With DFT-r2SCAN, we obtain for monoclinic Ca2Cu3Ga2 (space group C2/m) a 46 component of the elastic stiffness tensor in Voigt notation of 4.2 GPa.